HSE run on AuAg2Sb4 (C2/m) finished: calculated band gap = 0.0 eV
M06-HF run on RbInI4O12 (C2), +1% biaxial strain in the (001) plane finished: calculated band gap = 11.1 eV
PBEsol+DMFT run on Mn5Sn6 (Immm), constrained to the Mn5Ga6 lattice finished: calculated band gap = 0.0 eV
v2-sregTM run on Co3CuAl2 (P3m1), under 1.5 GPa pressure finished: calculated band gap = 0.0 eV
HSE06+D3 run on C2H8FN4O4P (Cc), under uniaxial strain of -1% in the [001] direction finished: calculated band gap = 6.7 eV
HSE run on In5AlP5Sb (Pmm2) finished: calculated band gap = 1.0 eV
rev-vdW-DF2 run on Bi2SSeTe (Pm) finished: calculated band gap = 0.2 eV
HSE12s run on Mg4Pd3Cu (Cmmm) finished: calculated band gap = 0.0 eV